Computed values

We ran HSE06 on BaCrF6Na in P312, No. 149 and found that its largest absolute integrated magnetization in any Cr atomic sphere is 2.44 μ_B.
We ran HSE06 on Nb3I7Br in Cm and found that its largest absolute integrated magnetization in any Nb atomic sphere is 0.34 μ_B.